1. tungsten diselenide (WSe<sub>2</sub>), Se knock-on, 2H stacking, PKA with 3 bonded W, 150-atom cell, 0 K, lattice from r2SCAN+rVV10, launched along [-1 0.24 0.76 0.03] (38° from a bonded neighbour), path 1.0 Å from the Se atom 3.1 Å in front: r²SCAN molecular dynamics highest kinetic energy reached by any atom except the primary knock-on atom after a recoil of 6.91 eV 1.1 eV, highest kinetic energy reached by any atom except the primary knock-on atom after a recoil of 11.9 eV 1.8 eV, highest kinetic energy reached by any atom except the primary knock-on atom after a recoil of 14.3 eV 2.1 eV, highest kinetic energy reached by any atom except the primary knock-on atom after a recoil of 17.2 eV 2.4 eV, highest kinetic energy reached by any atom except the primary knock-on atom after a recoil of 20.6 eV 3.3 eV, highest kinetic energy reached by any atom except the primary knock-on atom after a recoil of 24.8 eV 5.2 eV